Computed values

| formula | symmetry | case | functional | result |
|---|---|---|---|---|
| hexagonal Os$_{3}$W | P6$_{3}$/mmc | - | r2SCAN | mean linear thermal expansion at 300 K in the full quasi-harmonic approximation by r2SCAN 5.4 10⁻⁶/K; share of the positive part of the expansion at 300 K that modes with a negative Grüneisen parameter cancel, by r2SCAN 0.00 %; thermal stress on silicon for each kelvin (from the expansion by r2SCAN) 2.06 MPa/K |
| SmOs4B4 | P42/n | - | r2SCAN | energy of formation -0.44 eV/atom |
| tetragonal KCsI$_{2}$ | P4/mmm | - | r2SCAN | volume 52.9 Å³/atom |
| monoclinic PtCaO$_{2}$ | C2/m | temperature: 300 | Boltzmann equation in PET-MAD, on a structure that the potential relaxed and DFT didn't | share of the lattice thermal conductivity that is tunnelling between modes at 300 K by the Boltzmann equation in a learned potential 0.63 %; share of the heat-carrying phonons' scattering that is by four-phonon collisions at 300 K by the Boltzmann equation in a learned potential 6.5 %; free path beyond which half of the heat is carried at 300 K by the Boltzmann equation in a learned potential 46.0 nm; lattice thermal conductivity along a at 300 K by the Boltzmann equation in a learned potential 8.71 W/(m K); lattice thermal conductivity along b at 300 K by the Boltzmann equation in a learned potential 40.30 W/(m K); lattice thermal conductivity along c at 300 K by the Boltzmann equation in a learned potential 10.45 W/(m K) |
| monoclinic Sn$_{5}$Te$_{7}$ | C2/m | - | r²SCAN+rVV10 | volume 32.5 Å³/atom |
| orthorhombic Na2CoF4 | Pbam, No. 55 | - | HSE06 | calculated band gap 5.06 eV |
| orthorhombic Co$_{2}$BC | Amm2 | - | r2SCAN | calculated band gap 0.00 eV |
| orthorhombic HfPbS$_{3}$ | Pnma | (010) surface plane | r²SCAN+rVV10 | surface energy 0.64 J/m2 |